Simulation summary

[r²SCAN] tetragonal Al5CoRh4 [P4/mmm, no. 123]: reflectance at 450 nm = 42 %, reflectance at 550 nm = 46 %, reflectance at 633 nm = 49 %, reflectance at 650 nm = 50 %